Computed values

Formula  Symmetry  Case  Method  Remark  Result
shorted FeCAP made of (001)-oriented Pca21 Hf$_{0.5}$Zr$_{0.5}$O$_2$ and (100)-oriented, oxygen-terminated RuO$_2$ electrodes  -  8 cation planes thick, ordered alloy, rutile RuO2 strained to fit the film, abrupt single-domain model, polarization counted from cubic fluorite, polarized from bottom to top, with one O moved from the film's outermost layer into the electrode at the top interface, one per 79 Å², neutral cell, planes counted from the interface that the polarization points away from  r²SCAN+rVV10  not checked against measurements; the film became distorted at an interface  defect-induced band shift relative to the Fermi level in cation plane 1 -0.08 eV
C-type Sc$_2$O$_3$  -  migration of the cobalt interstitial, path: the lowest for long-range travel, charge +1  r²SCAN  the supercell may bias an open shell's anisotropy; not checked against measurements  slope of the migration barrier with tensile biaxial strain in the (001) plane (minimum over orientations) -91 meV/%; slope of the migration barrier with tensile biaxial strain in the (001) plane (maximum over orientations) -13 meV/%; slope of the migration barrier with tensile strain under uniaxial stress along [110] (minimum over orientations) -66 meV/%; slope of the migration barrier with tensile strain under uniaxial stress along [110] (maximum over orientations) 56 meV/%
Pt(acac)2 + SiHCl$_3$ → Pt(SiCl$_3$)(acac) + Hacac (gas-phase silylation)  -  Hacac: acetylacetone (enol), acac: acetylacetonate  ωB97X-D3(BJ)  -  transition-state entropy at 298 K and 1 bar (relative to the separated reactants, singlet path, step 2 of 2) -157.0 J/(mol K); zero-point contribution to the transition-state enthalpy (relative to the separated reactants, singlet path, step 2 of 2) -3.4 kJ/mol
Ti-site Ag at the (113) twin boundary in the C54 phase of TiSi$_2$  -  substituted atom: Ti, distance to boundary plane: 0.5 Å, area per solute: 0.72 nm², axis convention: a < b < c  r²SCAN  not checked against measurements  segregation energy from a substitutional site in bulk TiSi2 (negative if bound) -0.67 eV
the reaction SiH3Cl* → SiH3* + Cl* on Si-terminated Mo3Si(110) precovered with 3.7 PF3 per nm²  -  1.35 nm² cell  r²SCAN+rVV10//rev-vdW-DF2  not checked against measurements; the layer rearranges into a higher form than its reference, and a lower one may exist  reaction energy (each species adsorbed separately) 0.02 eV
InGaZnO$_4$ (indium gallium zinc oxide)  P2/m  gallium vacancy next to hafnium incorporated on the indium sublattice (V$_\text{Ga}$–Hf$_\text{In}$), ordered-cation cell, In site, coordination number 6 (O), d$_{avg}$ = 2.19 Å, M = 2 μB (q = 0), M = 1 μB (q = -1)  DD-r²SCAN  one charge is never the lowest (negative U); such values missed their lab check  vertical emission energy if radiative (electron capture at charge 0) 0.97 eV; vertical photoionization energy (electron release from charge -1) 3.38 eV; vertical emission energy if radiative (hole capture at charge -1) 0.70 eV; vertical photoionization energy (hole release from charge 0) 3.11 eV
Aurivillius-phase SrBi2Ta2O9  Cmc21  B on Sr's site  DD-RSH-CAM  this method missed its lab check  highest stable charge 1 e; lowest stable charge 0.00 e
interstitial O near the interface of Al2O3 on Al0.25Ga0.75N(0001)  -  0.5 Å into the Al0.25Ga0.75N from interface 1, the Ga face, (0001), of Al0.25Ga0.75N against Al2O3, bonded to 1 Al + 3 Ga at charge +2, bonded to 1 Al + 2 Ga at charge -2  HSE06  one site in one model; a metastable level; includes a wider rearrangement of the stack; its depth differs with its charge; this method missed its lab check; includes rebonding  vertical level above valence band of Al0.25Ga0.75N (charge -1 to 0) 0.32 eV; relaxation energy after the vertical transition (charge -1 to 0) 2.97 eV; mass-weighted displacement ΔQ between the charge states (0/-1) 11.0 amu^½ Å